First-principles data

formula  symmetry  case  theory  remark  result
hexagonal delafossite CuYO₂  -  -1.2% biaxial strain in the (10-10) plane  DFT-LDA  doubtful  hole mass (harmonic mean over directions) 1.542 m_e
Be₂Hg₂MgTe₅  Imm2  -  DFT (PBEsol)  -  hole mass (harmonic mean over directions) 0.195 m_e
Cd₅OS₄  I4̄m2  -  r2SCAN meta-GGA  -  hole mass (harmonic mean over directions) 0.352 m_e; shear modulus (Hill average) 16.31 GPa; Young's modulus (Hill average) 45.27 GPa; elastic constant C11 101.5 GPa; elastic constant C12 48.26 GPa
TlGaF₆  R3̄  -  DFT (PBEsol)  doubtful  hole mass (harmonic mean over directions) 2.818 m_e
Mg2GeO4  C2/m  on the lattice of Mg2SnO4  DFT (PBEsol)  doubtful: a control may not isolate what it is meant to, or may not be quite as described  hole mass (harmonic mean over directions) 2.528 m_e; median energy of the optical transitions 9.413 eV
ordered Sn₀.₁₂₅Ge₀.₁₂₅Si₀.₇₅  I4̄  -  TASK  -  hole mass (harmonic mean over directions) 0.189 m_e
HgMg4Te5  R3m  -  r2SCAN+rVV10  -  hole mass (harmonic mean over directions) 0.259 m_e
carbon dioxide-III  Cmce  at 8 GPa  DFT-LDA  -  hole mass (harmonic mean over directions) 1.776 m_e
Ga₂Sr₃O₆  I4/mmm  -  vdW-DF  -  hole mass (harmonic mean over directions) 1.201 m_e
CrCsTeO₆  P312  at 5 GPa  DFT (PBEsol)  doubtful  hole mass (harmonic mean over directions) 2.562 m_e
In3GaSe3S  Cm  +1% biaxial strain in the (100) plane  r2SCAN+D3(BJ)  -  hole mass (harmonic mean over directions) 0.244 m_e; energy relative to the unstrained cell 1.545 meV/atom; mean in-plane stress, positive in tension 0.933 GPa
sodium bismuth tungstate (NaBiW₂O₈)  C2/m  -  DFT (PBEsol)  doubtful  hole mass (harmonic mean over directions) 1.261 m_e
NbTaLa₂O₈  P2  +1.5% shear strain between [100] and [010]  DFT (PBEsol)  -  hole mass (harmonic mean over directions) 1.880 m_e; energy relative to the unstrained cell 0.569 meV/atom; shear stress 0.899 GPa
PNO₂F₆  C2/m  -  rev-vdW-DF2  doubtful  hole mass (harmonic mean over directions) 9.158 m_e
C₉H₅N  P1̄  -  AK13  doubtful  hole mass (harmonic mean over directions) 6.442 m_e
CsRbAu2SSe  Amm2  -  BLYP+D3  -  hole mass (harmonic mean over directions) 1.308 m_e
C₆H₅N₃OSe  P2₁  at 6 GPa  N12  doubtful  hole mass (harmonic mean over directions) 5.404 m_e
Zn₄CdS₃Se₂  I4̄m2  -  DFT (PBEsol)  -  hole mass (harmonic mean over directions) 0.309 m_e; shear modulus (Hill average) 27.61 GPa; Young's modulus (Hill average) 73.22 GPa; elastic constant C11 115.2 GPa; elastic constant C12 35.21 GPa
Cd2GeSiN4  I-42m  -  r2SCAN meta-GGA  -  hole mass (harmonic mean over directions) 1.446 m_e
Sn₂CdO₂I₂  C2/m  -  r2SCAN+rVV10  -  hole mass (harmonic mean over directions) 0.811 m_e
C6H6IP  P21/m  -  rVV10  -  hole mass (harmonic mean over directions) 2.682 m_e
BaAs3  P21/c  -  r2SCAN meta-GGA  doubtful  hole mass (harmonic mean over directions) 0.963 m_e
HP-clinoenstatite magnesium metasilicate  -  -  r2SCAN meta-GGA  doubtful  hole mass (harmonic mean over directions) 2.627 m_e
thortveitite (scandium disilicate)  C2/m  at 3 GPa  vdW-DF-cx  -  hole mass (harmonic mean over directions) 2.829 m_e
KGeBiI₆  P312  -  DFT (PBEsol)  doubtful  hole mass (harmonic mean over directions) 3.310 m_e
SrO6Br2  C2/c  -  AM05  -  hole mass (harmonic mean over directions) 2.291 m_e
beta-oxygen (O)  -  -  MS1  -  hole mass (harmonic mean over directions) 4.359 m_e; largest spin moment on one atom 0.825 μB
MoSeTe  Cm  -0.5% biaxial strain in the (100) plane  rev-vdW-DF2  -  hole mass (harmonic mean over directions) 1.418 m_e; energy relative to the unstrained cell 0.705 meV/atom; mean in-plane stress, positive in tension -0.896 GPa
Ga₃AlAg₄Te₈  C2  -  PBEsol+D3  -  hole mass (harmonic mean over directions) 0.121 m_e
Al₃Ga₃InP₇  R3m  -  r2SCAN meta-GGA  -  hole mass (harmonic mean over directions) 0.379 m_e; shear modulus (Hill average) 50.45 GPa; Young's modulus (Hill average) 126.4 GPa; elastic constant C11 160.5 GPa; elastic constant C12 50.99 GPa
In₂BaO₄  P2₁/m  +1.6% biaxial strain in the (100) plane  r2SCAN meta-GGA  doubtful  hole mass (harmonic mean over directions) 1.837 m_e
NiSr₃O₄  Pm3̄m  on the lattice of Sr3PbO4  AM05+U  -  hole mass (harmonic mean over directions) 0.833 m_e; largest spin moment on one atom 1.733 μB